Simulation summary

Within r²SCAN, CsNaSeF6 (P312) (+2% equibiaxial strain in (0001)) is found to have an εzz (z normal to the (0001) plane) of -2.142 %. V2Al (I4/mmm) was studied in r²SCAN, where its average volume per atom equals 14.0 Å³ per atom. Within r²SCAN, Ga2Al3P5 (R3m) (1 GPa) is found to have a lattice parameter a of 3.853 Å, a c of 47.18 Å, a density of 3.082 g cm⁻³, a mean nearest-neighbour (NN) spacing of 2.358 Å, a shortest bond length from Ga to its first coordination sphere of 2.351 Å and a maximum distance from Ga to its first-shell neighbors of 2.359 Å. SrAg2GaGe (Imm2) was studied in PBEsol, where its min. optical phonon freq. at Γ (imag. as negative) equals 48.07 cm-1, its λ equals 0.664 and its electron mean free path λ (300 K) equals 5.172 nm.